DFT results

α-cristobalite SiO2(101) surface with 4.9 single silanol groups/nm², reaction O-SiH2(NEt2)* + NH2 → O-SiH2(NEtCHMe)* + NH3 (hydrogen abstraction by a radical; following O-H* + SiH2(NEt2)2 → O-SiH2(NEt2)* + HNEt2; the grafted Si is bonded to one O of the surface), slab area 1.63 nm² per cell by transition-state theory on RPBE//r2SCAN+rVV10 (remark: not checked against measurements; depends by tenths of an eV on whether the radical is hydrogen-bonded; depends on whether the radical takes a hydrogen bond) -> log10 of the reaction rate per free site (s⁻¹) from the gas phase at 1 Torr and 100 °C 2.7, log10 of the reaction rate per free site (s⁻¹) from the gas phase at 1 Torr and 200 °C 2.9, log10 of the reaction rate per free site (s⁻¹) from the gas phase at 1 Torr and 300 °C 3.1, log10 of the reaction rate per free site (s⁻¹) from the gas phase at 1 Torr and 400 °C 3.2
clean silicon (001) surface with a 2×1 reconstruction, reaction SiH2Cl2(g) → SiHCl2* + H* (dissociative adsorption) at neighbouring atoms of two dimers in one row (bare Si and bare Si), periodic surface cell, 2.36 nm² by transition-state theory on RPBE//r2SCAN+rVV10 (remark: r2SCAN+rVV10 missed its lab check on barriers; the path was followed in a higher electronic state) -> log10 of the reaction rate per free site in s⁻¹ from the gas at 1 Torr and 400 °C -2.3, log10 of the reaction rate per free site in s⁻¹ from the gas at 1 Torr and 600 °C -1.4, log10 of the reaction rate per free site in s⁻¹ from the gas at 1 Torr and 800 °C -0.8, log10 of the reaction rate per free site in s⁻¹ from the gas at 1 Torr and 1000 °C -0.4